DFT results

Calculations on amorphous H28Si27N25C20 at 2.561 g/cm³ with r²SCAN+rVV10 (remark: a learned potential made the glass) yield a Young's modulus of elasticity of 196 GPa, a mean coordination number (MCN) of 3.61, an avg. bond length of 1.764 Å, a per-atom formation energy of -0.437 eV/atom and a pressure of 2.2 GPa. Calculations on Si89N11 glass (at.%, mass density 2.512 g cm⁻³) with r²SCAN+rVV10 (remark: a learned potential made the glass) yield a Young's modulus of elasticity of 128 GPa, a mean coordination number (MCN) of 3.89, an avg. bond length of 2.244 Å, a per-atom formation energy of 0.0750 eV/atom and a pressure of 2.6 GPa.